DFT results

ordered CdS₀.₅Se₀.₅ (110) in P4/mmm, tetragonal, 10.9 Å film by LDA -> surface energy γ 0.40 J/m²
ordered Ga₀.₅Al₀.₅As, film, in (112̄0) orientation,, about 10 Å thick ({110} on the underlying cubic axes), with Sb for the outermost As by PBE0@PBE -> calculated direct gap E_g,dir 1.847 eV
wurtzstannite Cu₂MnGeS₄ by PBE -> volume 19.4 Å^3/atom
Al₅PSbAs₃ in Cm, monoclinic by PBEsol -> m_e* 0.32 m_e
Au in Fm-3m, (111) surface, 11.8 Å film by revPBE -> vacuum work function 4.90 eV; vs measured: work function 5.31 eV (fcc, (111) face)
L12 Ni₃Fe (111) in Pm3̄m, cubic, 4.1 Å film by PET-OMat-S (machine-learned potential) -> surface energy γ 2.05 J/m²
cobalt nickel silicide CoNi₂Si₆ in I4/mmm, tetragonal by SevenNet-l3i5 (machine-learned potential) -> formation energy -0.42 eV per atom
HfTiSi4 in Amm2 by PBE (remark: doubtful: it includes the strain energy of another functional's geometry) -> formation energy -0.57 eV per atom
manganese vanadium oxide MnVO₄ in Cmmm, orthorhombic by HSEsol -> magnetic moment per atom 0.67 Bohr magnetons per atom
ScSb3SeTe5 in Cm, sheet, 2 layers by LDA (remark: doubtful) -> ionization potential 4.49 eV
ordered Sn₀.₅Si₀.₅O₂ in C222₁, orthorhombic by SevenNet-l3i5 (machine-learned potential) -> volume 17.5 Å^3/atom
TiMoCo in Ima2 by LDA -> calculated E_gap 0.00 eV
indium antimonide InSb, film, in (110) orientation,, about 9 Å thick, with N for the outermost Sb by LDA -> average nearest-neighbour interatomic distance 2.354 Å, thickness d from the bottommost to the topmost atom 5.248 Å, minimum distance d_min from a substitution site to any atom in the rest of the slab 2.112 Å
TiO₂-II (100), 6.9 Å film by revPBE -> calculated direct gap E_g,dir 2.570 eV; vs measured: bulk TiO2 (anatase, I41/amd): smallest direct gap 3.5 eV
zirconium tin platinum sulfide Zr₂SnPtS₈ in C2/m, monoclinic, 2D sheet, 1 layer by PBE0@PBE -> calculated E_gap 2.49 eV
Bi3Sb3Se5S4, sheet by PBEsol+D3(BJ) -> ionization potential 5.73 eV
magnesium cadmium zinc selenide MgCd₂ZnSe₄ in R3m, rhombohedral, As atom occupying a Se lattice site (next to 3 Cd and 1 Mg), 6.25% As by HSE06 -> calculated occupied-unoccupied gap 0.000 eV
rock-salt LaSe (001), 12.2 Å film by PBE+SOC -> density of states within about 0.2 eV of the Fermi energy 0.661 states/eV per atom
SnGeSeTe in Pm, monoclinic, 2D sheet, 1 layer by MACE-MPA-0 (machine-learned potential) (remark: doubtful: it includes the strain energy of another functional's geometry) -> formation energy -0.21 eV per atom
yttrium scandium indium nitride YScInN₃ in I4mm, tetragonal, Si atom occupying a N lattice site (next to 4 In, 1 Sc and 1 Y), 1 in 15 by PBEsol -> total magnetization of the cell 1 μB, largest atomic spin magnetic moment 0.235 μB
Nb₂AlC MAX phase, neutral vacant Al site, 32-atom cell by PBE -> density of states within about 0.4 eV of the Fermi energy 0.470 states/eV per atom
VPBr in P3m1, sheet, 3 layers by optB88-vdW (remark: doubtful) -> vacuum work function 5.11 eV
palladium gallium antimonide Pd₂GaSb in Pmn2₁, orthorhombic, (100) facet, 5.6 Å film by revPBE (remark: doubtful: it includes the strain energy of another functional's geometry) -> surface energy γ 0.87 J/m²
Li2ZnGeO4 in C2/m by MACE-MPA-0 (machine-learned potential) (remark: without LO-TO splitting) -> highest phonon wavenumber at q = 0 (without LO–TO splitting) 578 cm⁻¹
YbH2 in Pnma, (110) surface, 7.4 Å film by r²SCAN (remark: doubtful: it includes the strain energy of another functional's geometry) -> surface energy γ 1.01 J/m²
intermetallic Li₃Mg₃Ag₂ in Amm2, orthorhombic, neutral Li self-interstitial, 32-atom cell by PBEsol -> density of states within about 0.4 eV of the Fermi energy 0.348 states/eV per atom
K₂CaC₂O₆ in R3̄m, rhombohedral, Al atom occupying a C lattice site, 12.5% Al by LDA (remark: doubtful: the moment doesn't fit the electron count, so bands are partly filled on this k-mesh) -> total magnetization of the cell 0.749 μB, largest atomic spin magnetic moment 0.135 μB
NiAs-type AuSn (112̄0), 8.7 Å film by PBEsol -> density of states within about 0.2 eV of the Fermi energy 0.426 states/eV per atom
W, Nb on a lattice site, 12.5% Nb by PBEsol (remark: doubtful: the k-mesh, or the interpolation on it, may be too coarse) -> density of states within about 0.4 eV of the Fermi energy 0.433 states/eV per atom
GaAlB₄N₆ in Cm, monoclinic, Zn atom occupying an Al lattice site, 1 in 6 by PBE (remark: doubtful) -> total magnetization of the cell 0.332 μB, largest atomic spin magnetic moment 0.038 μB
copper selenide CuSe in P4/nmm, tetragonal, 2D sheet, 1 layer by PBE+D3(BJ) -> average nearest-neighbour interatomic distance 2.436 Å, thickness d from the bottommost to the topmost atom 3.274 Å, length of lattice vector a 3.608 Å
hafnium titanium tin sulfide HfTiSn₂S₈ in P1, triclinic, Bi atom occupying a Sn lattice site (site 2 of 2), 1 in 4 by MACE-MPA-0 (machine-learned potential) (remark: doubtful: it includes the strain energy of another functional's geometry) -> ΔE_sub 0.87 eV